DFT results

BHf2N in Cmcm / HSE06 (remark: doubtful: it includes the strain energy of another functional's geometry) / E_form: -1.3 eV/atom
Al5Ni4Ru(100) slab in C2/m, film thickness 5.9 Å / HISS / computed E_gap: 0.0 eV
BFe2Ni(100) slab in Pnma, film thickness 7.9 Å / r2SCAN / computed E_gap: 0.0 eV
Ag2BaS2Se2Sn in C2 / PBEsol / K0: 38 GPa
K5LiSb2 in R-3m, substitutional zinc on the lithium site, substituted fraction x = 1/4 / r2SCAN / a: 6.012 Å / cell parameter along the c axis: 29.13 Å / average of the 2 shortest interatomic distances from the doping site: 2.526 Å / lattice volume change on a per-atom basis: 0.347 %
AlRu2Ta3 in P4/mmm / HSE12s+SOC / DOS within ~0.2 eV of EF: 0.447 states/eV per atom
La2InGa in P4/mmm, Sn substituting for Ga, 1 in 8 / optPBE-vdW / DOS within ~0.4 eV of EF: 0.771 states/eV per atom
Al3Co5 in Cmmm / EAM (force field) / average volume per atom: 11 Å³ per atom